{"formula": "NbBiO4", "sg": "I41/amd", "xc": "LAK", "directionally averaged hole effective mass (harmonic mean) [m0]": 0.705}
{"formula": "Al4NiPtAgCo", "sg": "Pmmm", "xc": "HSE12s", "remark": "doubtful: it relaxed to a cell whose proportions differ from the given one's by over 8%", "atomic volume [A^3/atom]": 13.6}
{"formula": "Tl2Co2Ir2ZrHf", "sg": "P-4m2", "xc": "MACE-MPA-0 (machine-learned potential)", "atomic volume [A^3/atom]": 16.8}
{"formula": "Ga2Hf6C", "sg": "P4/mmm", "xc": "PET-OMat-S (machine-learned potential)", "Voigt–Reuss–Hill shear modulus [GPa]": 60.53, "Young's modulus (Voigt–Reuss–Hill average) [GPa]": 156.0, "C11 [GPa]": 219.8, "C12 [GPa]": 76.18, "C13 [GPa]": 90.53, "C33 [GPa]": 161.4}
{"formula": "Sn2CaO5", "sg": "C2/c", "xc": "DFT-HSE06", "atomic volume [A^3/atom]": 14.1}
{"formula": "Bi2O2ClBr", "case": "atomically thin sheet, biaxial in-plane strain ε = +1%", "xc": "SevenNet-l3i5+D3(BJ) (machine-learned potential)", "remark": "without LO-TO splitting", "highest phonon wavenumber at q = 0 (without LO–TO splitting) [1/cm]": 521}
{"formula": "fcc Xe", "xc": "HSE12", "CBM effective mass [m0]": 0.40}
{"formula": "SnGaFeZr6", "sg": "P-6", "xc": "mBEEF", "atomic volume [A^3/atom]": 20.3}
{"formula": "GaAgO2", "sg": "Pna21", "case": "strained +1.8% in shear between [001] and [010]", "xc": "DFT-PBEsol", "power reflection coefficient at 589 nm [%]": 15.64, "index of refraction n for 589 nm light": 2.224, "extinction coefficient κ (λ = 589 nm)": 0.389, "index of refraction n for 193 nm light": 1.909, "extinction coefficient κ (λ = 193 nm)": 0.732}
{"formula": "CsCl-type AgLa", "sg": "Pm-3m", "xc": "DFT-PBEsol", "remark": "doubtful: the average over energy may be far from the value at the Fermi level itself, and can even change the other way", "DOS within ~0.2 eV of EF [states/eV per atom]": 1.064}
{"formula": "Ti5Ta", "sg": "P-62m", "case": "-1.2% uniaxial strain along [0001]", "xc": "EAM (force field)", "strain energy [meV/atom]": 1.492, "σ (uniaxial, tension positive) [GPa]": -2.106}
{"formula": "Al5GaAs4Sb2", "sg": "P3m1", "xc": "MS0", "calculated VBM–CBM gap [eV]": 0.25}
{"formula": "Ca2SrAl2As4", "sg": "C2/m", "xc": "DFT-r2SCAN", "calculated lowest direct bandgap [eV]": 0.443}
{"formula": "Ni2CoFe", "sg": "Pmm2", "case": "strained +1.5% in shear between [001] and [100]", "xc": "EAM (force field)", "strain energy [meV/atom]": 0.872, "shear component of the stress tensor [GPa]": 1.658}
{"formula": "Ag3CoCu6Al2", "sg": "Cm", "xc": "DFT-HSE06", "atomic volume [A^3/atom]": 13.9}
{"formula": "Sn2NbTiS8", "sg": "P2/m", "xc": "rev-vdW-DF2", "formation enthalpy [eV per atom]": -0.86}